Compound, Symmetry, System, Method, Remark, Result
PdSiTe3, "C2/m, no. 12", -, r2SCAN+rVV10 and r2SCAN, -, ν of the strongest IR band 301 cm-1; intensity of the strongest IR band 216 km/mol; total infrared absorption intensity 494 km/mol; largest ωLO among the polar modes 389 cm-1
Ca2Ta2O7, "Cmc21, no. 36", negative charge carriers (e⁻), HSE06+SOC, -, thermoelectric power (TEP) at room temperature with doping of 1e+18 per cubic centimetre -484 μV K⁻¹; thermoelectric power (TEP) at room temperature with doping of 1e+19 per cubic centimetre -289 μV K⁻¹; thermoelectric power (TEP) at room temperature with doping of 1e+20 per cubic centimetre -116 μV K⁻¹; thermoelectric power (TEP) at room temperature with doping of 1e+21 per cubic centimetre -18 μV K⁻¹
AgCuIn2Te4, "I-4, no. 82", holes in the valence band, r2SCAN+SOC, "The undoped crystal's own electrons and holes change the coefficient by 10 μV/K or more up to 10¹⁸ per cm³ at 600 K and up to 10¹⁹ at 900 K, and the second set's often at heavier doping and lower temperature too. Those values, of which some even have their sign reversed, hang on the gap, and on giving electrons and holes the same relaxation time. r2SCAN usually makes a gap too narrow. HSE06 gives these bands a gap of 0.75 eV", thermoelectric power (TEP) at 600 K with doping of 1e+18 per cubic centimetre 124 μV K⁻¹; thermoelectric power (TEP) at 600 K with doping of 1e+19 per cubic centimetre 343 μV K⁻¹; thermoelectric power (TEP) at 600 K with doping of 1e+20 per cubic centimetre 173 μV K⁻¹; thermoelectric power (TEP) at 600 K with doping of 1e+21 per cubic centimetre 66 μV K⁻¹
SnO, "Pca21, no. 29", -, r2SCAN+SOC, -, intrinsic conductivity per unit relaxation time (σ/τ) at T = 900 K 9e-05 ×10¹⁸ per Ω m s